monoclinic NbSiS4 (C2/m) by r2SCAN, from the optical spectrum → plasma frequency of the conduction electrons 1.47 eV
orthorhombic SrTe3 (Cmcm) by r2SCAN+rVV10, from the optical spectrum → plasma frequency of the conduction electrons 5.89 eV
cubic MgPdAs (F-43m) by r2SCAN, from the optical spectrum → plasma frequency of the conduction electrons 5.93 eV
CrB-type CaSi by r2SCAN+rVV10, from the optical spectrum → plasma frequency of the conduction electrons 2.74 eV
rhombohedral Ag2I3Br4 (R-3m) by r2SCAN, from the optical spectrum → plasma frequency of the conduction electrons 1.56 eV
hexagonal ZrCl3 (P63/mcm), wavelength: 633, thickness: 10 by PBE, from the optical spectrum → plasma frequency of the conduction electrons 2.35 eV
trigonal Sc3Cd3CN (P3m1) by r2SCAN+rVV10, from the optical spectrum → plasma frequency of the conduction electrons 3.95 eV
tetragonal BaNiSn3 (I4mm) by r2SCAN, from the optical spectrum → plasma frequency of the conduction electrons 4.17 eV
InBi (P4/nmm) by r2SCAN+rVV10, from the optical spectrum → plasma frequency of the conduction electrons 3.61 eV
orthorhombic Ir4ZnB3 (Pmmm), wavelength: 633, thickness: 10 by PBEsol, from the optical spectrum → plasma frequency of the conduction electrons 5.67 eV
tetragonal MgAuGa4 (I4/mcm) by r2SCAN, from the optical spectrum → plasma frequency of the conduction electrons 5.20 eV
monoclinic Sr5Au4 (P21/c) by r2SCAN, from the optical spectrum → plasma frequency of the conduction electrons 2.52 eV
trigonal Zr2BCl2 (P-3m1) by r2SCAN, from the optical spectrum → plasma frequency of the conduction electrons 3.83 eV
hexagonal Mg2PdAl (P63/mmc), wavelength: 532, thickness: 10 by PBEsol, from the optical spectrum → plasma frequency of the conduction electrons 6.04 eV
orthorhombic SrInAl (Pnma) by r2SCAN, from the optical spectrum → plasma frequency of the conduction electrons 2.57 eV
trigonal BaZr2S3 (P-3m1) by r2SCAN+rVV10, from the optical spectrum → plasma frequency of the conduction electrons 4.53 eV
CsCl-type LiPb by r2SCAN+rVV10, from the optical spectrum → plasma frequency of the conduction electrons 9.67 eV
orthorhombic Cs3Pt2Ge2Br (Cmcm), wavelength: 633, thickness: 10 by r2SCAN+rVV10, from the optical spectrum → plasma frequency of the conduction electrons 2.52 eV
Na20Sr6P3 (P-3), wavelength: 633, thickness: 10 by PBEsol, from the optical spectrum → plasma frequency of the conduction electrons 3.64 eV
rhombohedral CaYS2 (R-3m) by r2SCAN, from the optical spectrum → plasma frequency of the conduction electrons 4.68 eV
orthorhombic LuNiGa4 (Cmcm) by r2SCAN, from the optical spectrum → plasma frequency of the conduction electrons 4.92 eV
orthorhombic Pd6SiP (Amm2) by r2SCAN, from the optical spectrum → plasma frequency of the conduction electrons 4.85 eV
tetragonal SrPt2Si2 (P4/nmm) by r2SCAN+rVV10, from the optical spectrum → plasma frequency of the conduction electrons 4.93 eV
tetragonal YCoC (P42/mmc) by r2SCAN+rVV10, from the optical spectrum → plasma frequency of the conduction electrons 2.33 eV
hexagonal K2Ga6Ge (P6/m), wavelength: 633, thickness: 10 by PBE, from the optical spectrum → plasma frequency of the conduction electrons 7.20 eV
trigonal Na2Ga3N3 (P3m1) by r2SCAN, from the optical spectrum → plasma frequency of the conduction electrons 3.04 eV
Ti2CF2 MXene by r2SCAN+rVV10, from the optical spectrum → plasma frequency of the conduction electrons 4.28 eV
Hf4B2N3 (P-3m1) by r2SCAN, from the optical spectrum → plasma frequency of the conduction electrons 6.36 eV
CaMgAu (Pnma) by r2SCAN, from the optical spectrum → plasma frequency of the conduction electrons 4.59 eV
orthorhombic Mg4Al4Si3 (Immm) by r2SCAN, from the optical spectrum → plasma frequency of the conduction electrons 7.37 eV
NiAs-type BeTe (P63/mmc) by r2SCAN+rVV10, from the optical spectrum → plasma frequency of the conduction electrons 2.51 eV
tetragonal BaAu2As2 (I4/mmm) by r2SCAN, from the optical spectrum → plasma frequency of the conduction electrons 3.16 eV